trigonal Tl₂SnSb₂Te₆ (P3̄, no. 147) | r²SCAN+rVV10 | ρ_calc 6.53 g/cc | energy relative to competing phases 58 meV per atom | cohesive energy per atom 2.79 eV atom⁻¹
rhombohedral lithium ruthenium fluoride (LiRuF₆) (R3̄, no. 148) | DFT-PBE | mean atomic volume 14 Å3/atom
BaRh4P4 (Cmmm) | r²SCAN+rVV10 | mean atomic volume 22 Å3/atom
monoclinic tantalum dioxychloride (P2₁/m, no. 11) | r²SCAN+rVV10 | ΔHf -2.7 eV atom⁻¹
monoclinic lithium tungstate (P2/c, no. 13) | hybrid DFT (HSE06) | calculated Eg^dir 5.16 eV | ρ_calc 5.91 g/cc
KCu2Te2 (I4/mmm) | r²SCAN+rVV10 | ΔHf -0.5 eV atom⁻¹
orthorhombic cobalt vanadium oxide (CoVO₄) (Cmcm, no. 63), element: Li | r²SCAN+U+rVV10 | calculated band gap after filling with lithium 2.75 eV
orthorhombic magnesium rhodium fluoride (MgRhF₇) (Imma, no. 74) | DFT (r2SCAN) | mean atomic volume 14 Å3/atom